Simulation summary

Q: What does r2SCAN meta-GGA give for SrSnTe2 in Pm (temperature: 300, doping: 20)?
A: The complexity factor (n-type, 10²⁰ carriers/cm³, 300 K) is 1.9, the thermoelectric power factor (PF) anisotropy ratio, best/worst axis, with electron doping optimized for the best axis (T = 300 K) is 4.5, the complexity factor (p-type, 10²⁰ carriers/cm³, 300 K) is 3.1 and the best-to-worst-axis S²σ ratio at 300 K, at the hole concentration that maximizes the best-axis S²σ is 13.8.

Task: estimate the r2SCAN meta-GGA result for ordered TiTa0.5Nb0.5AuN in No. 11.
Answer: average volume per atom 14.0 Å^3/atom

Task: estimate the r²SCAN+rVV10 result for hafnium oxysulfide in No. 198.
Answer: net magnetic moment μ 0.00 μB/atom

Q: What does r2SCAN meta-GGA give for Ni2PSi in No. 62?
A: The D_calc is 5.93 g/cc, the energy above the lowest-energy combination of other phases is 70 meV per atom, the cohesion energy is 4.74 eV/atom and the density of states at the Fermi level is 0.50 per eV per atom.